* Mg2PbN (P63/mmc): r2SCAN volume 17.5 Å³/atom